Computed values

| Formula | System | Functional | Remark | Result |
|---|---|---|---|---|
| amorphous InGaZnO_x (In/Ga/Zn molar ratio 3/1/1) | metal with a share of the trapped electrons at an O vacancy holding one H (charge -1; with two electrons trapped on metals) | r²SCAN | such values missed their lab check, which had only other elements; a learned potential made the glass; most sites may ionize in a larger cell; some sites include a lasting rearrangement of the glass; most sites are probably less stable than at charge +1 | mean abs(C_Q) of ¹¹⁵In bonded to 5 O (3 sites) 140 MHz |
| amorphous InGaZnO_x (In/Ga/Zn molar ratio 1/4/1) | nearest metal to an H on metal at interstitial H (charge -1) | r²SCAN | such values missed their lab check, which had only other elements; a learned potential made the glass; some sites include a lasting rearrangement of the glass; most sites probably have a lower form | mean abs(C_Q) of ¹¹⁵In over 6 sites where the atom is In 182 MHz; ¹¹⁵In nuclear quadrupole coupling constant C_Q (absolute value, minimum over 6 indium sites) 95 MHz; upper end of the range of ¹¹⁵In C_Q magnitudes at 6 indium sites 281 MHz; 1σ width of the distribution of indium-115 quadrupolar coupling (C_Q) magnitudes over 6 In sites 67 MHz; average absolute quadrupolar coupling constant C_Q of In-115, 3 sites bonded to 4 O and 1 H 152 MHz; average absolute quadrupolar coupling constant C_Q of In-115, 3 sites bonded to 5 O and 1 H 211 MHz |